DFT results

We ran GGA-PBEsol on Mn/Pd(100) (single adatom) and found that its nearest Pd neighbor distance in the transition-state geometry of the most favorable hop is 2.36 angstrom, its height h at the TS of the most favorable hop, above the top atom of the clean surface is 1.81 angstrom, its Bader charge in the transition state (TS) of the easiest hop is 0.68 e and its adatom spin moment magnitude (Hirshfeld) at the lowest-barrier hopping saddle point is 4.53 μB.